Calculated properties

| crystal | system | method | remark | result |
|---|---|---|---|---|
| bare (111) face of platinum | reaction Hf(NMe2)4 → Hf(NMe2)3* + NMe2* (Hf(NMe2)4 = tetrakis(dimethylamido)hafnium) at a full inhibitor layer of pyridine (bound by pyridine → C5H4N* + ½ H2; 4.2 per nm²), less one molecule per cell,, 1.67 nm² of surface per supercell | r2SCAN+rVV10 | not checked against measurements | ΔE, separated reactants → adsorbed products 0.78 eV |
| TiN(100) (clean surface) | reaction MoO2(acac)2 → C10H13MoO6* + H* (by C-H scission, on the surface's metal atoms; MoO2(acac)2 = bis(acetylacetonato)dioxomolybdenum), 1.78 nm² of surface per supercell | r2SCAN+rVV10 | not checked against measurements | ΔE, separated reactants → adsorbed products -5.29 eV |
| bare cubic TaN(100), distorted | reaction Ru(acac)3 → C15H20O6Ru* + H* (by C-H scission, on the surface's metal atoms; Ru(acac)3 = tris(acetylacetonato)ruthenium), 1.54 nm² cell | RPBE//r2SCAN+rVV10 | not checked against measurements; a structure isn't fully relaxed; its electronic state is in doubt; the ideal slab's distortion is peculiar to this cell | ΔE, separated reactants → adsorbed products -1.03 eV |
| bare (110) face of molybdenum | reaction MoO2Cl2 → MoO2Cl* + Cl* at a full inhibitor layer of phenylphosphonic acid (bound by PhPO3H2 → PC6H6O3* + ½ H2; 2.0 per nm²), 1.54 nm² of surface per supercell | rev-vdW-DF2//r2SCAN+rVV10 | not checked against measurements; other bonds change too | ΔE, separated reactants → adsorbed products -1.59 eV |
| NH<sub>2</sub>-terminated α-cristobalite SiO<sub>2</sub>(101) (4.9 NH<sub>2</sub>/nm²) | reaction N-H* + MoOCl4 → N-MoOCl3* + HCl, 1.63 nm² of surface per supercell | HSE06-D3(BJ)//r2SCAN+rVV10 | not checked against measurements; the slab has a lower form; the surface is metastable, as it has a lower form | net reaction energy with reactants and products at infinite separation -0.55 eV |
| amorphous HfO<sub>2</sub> surface with an OH density of 6.7 nm⁻² | reaction O-H* + MoO2Cl2 → O-MoO2Cl* + HCl at a full inhibitor layer of bis(dimethylamino)dimethylsilane (bound by SiMe2(NMe2)2 + H* → SiC4H12N* + C2H7N; 1.7 per nm²), 1.19 nm² of surface per supercell | r2SCAN+rVV10 | not checked against measurements; one patch of a glass that a learned potential made | net reaction energy with reactants and products at infinite separation -0.88 eV |
| amorphous Al<sub>2</sub>O<sub>3</sub> surface with an OH density of 7.2 nm⁻² | reaction MoCl5 → MoCl4* + Cl* at a full inhibitor layer of phenylphosphonic acid (bound by PhPO3H2 + OH* → PC6H6O3* + H2O; 3.6 per nm²), less one molecule per cell,, 1.11 nm² of surface per supercell | rev-vdW-DF2//r2SCAN+rVV10 | not checked against measurements; one patch of a glass that a learned potential made; the reference layer relaxed to a lower form; the slab has a lower form | ΔE, separated reactants → adsorbed products 0.99 eV |
| bare (0001) face of ruthenium | reaction MeSO3H → CH3O3S* + H* (by C-H scission; MeSO3H = methanesulfonic acid), 1.01 nm² of surface per supercell | optB88-vdW//r2SCAN+rVV10 | not checked against measurements | ΔE<sub>rxn</sub> (separated reactants → adsorbed products, surface annealed) -1.44 eV |
| amorphous Si3N4 with 4.3 NH2 and 4.3 NH per nm² | reaction [C2H4S2]H* + Ru(EtCp)2 → [C2H4S2]Ru(EtCp)* + EtCpH (Ru(EtCp)2 = bis(ethylcyclopentadienyl)ruthenium) at a full inhibitor layer of 1,2-ethanedithiol (bound by ethanedithiol + NH2* → C2H5S2* + NH3; 3.4 per nm²), less one molecule per cell,, 1.16 nm² cell | HSE06-D3(BJ)//r2SCAN+rVV10 | not checked against measurements; its edge-sharing tetrahedra may be unusually reactive; one patch of a glass that a learned potential made; the reference layer relaxed to a lower form; the slab has a lower form | ΔE, separated reactants → adsorbed products -0.19 eV; net reaction energy with reactants and products at infinite separation 1.79 eV |
| bare (110) face of tungsten | reaction Mo(cht)(CO)3 → C10H7MoO3* + H* (by C-H scission; Mo(cht)(CO)3 = tricarbonyl(cycloheptatriene)molybdenum) at a full inhibitor layer of ethanol (bound by EtOH → C2H5O* + ½ H2; 6.7 per nm²), 1.48 nm² of surface per supercell | optB88-vdW//r2SCAN+rVV10 | not checked against measurements; a product has no bond to the surface, and might desorb; the inhibitors move aside, over an unknown barrier | ΔE, separated reactants → adsorbed products 0.25 eV |
| bare Cu(111) | reaction Ru(tmm)(CO)3 → Ru(tmm)(CO)2* + CO* (Ru(tmm)(CO)3 = tricarbonyl(trimethylenemethane)ruthenium) at a full inhibitor layer of 1,2,4-triazole (bound by triazole → C2H2N3* + ½ H2; 5.4 per nm²), 1.48 nm² cell | optB88-vdW//r2SCAN+rVV10 | not checked against measurements; the inhibitors move aside, over an unknown barrier | ΔE, separated reactants → adsorbed products -0.22 eV |
| amorphous InGaZnO<sub>4</sub> surface with an OH density of 6.9 nm⁻² | reaction Ru(PhEt)(Et-chd) → Ru(PhEt)* + Et-chd (Ru(PhEt)(Et-chd) = (1-ethyl-1,4-cyclohexadiene)(ethylbenzene)ruthenium), 1.16 nm² of surface per supercell | r2SCAN+rVV10 | not checked against measurements; one patch of a glass that a learned potential made; the slab has a lower form | ΔE, separated reactants → adsorbed products -0.34 eV; net reaction energy with reactants and products at infinite separation 0.50 eV; E(separated products) − E(separated reactants), with the surface annealed 0.14 eV; product desorption energy 0.83 eV |